Computed values

| Formula | Symmetry | Theory | Remark | Energy of mixing ΔE_mix (reference states: HfTiN2 and HfZrN2, both in space group P2/m) [meV per atom] |
|---|---|---|---|---|
| Hf3Zr2TiN6 | P2/m | LDA | doubtful: it includes the strain energy of another functional's geometry | 15.81 |
| Hf3ZrTi2N6 | Pm | PBE | doubtful: it includes the strain energy of another functional's geometry | 10.06 |